First-principles data

gaseous PH2Et (name: ethylphosphine) was studied in binary-encounter-Bethe (BEB) theory on Hartree-Fock orbitals with an ωB97M-V threshold (remark: this method missed its lab check), where its peak total electron-impact ionisation cross-section equals 9.85 Å².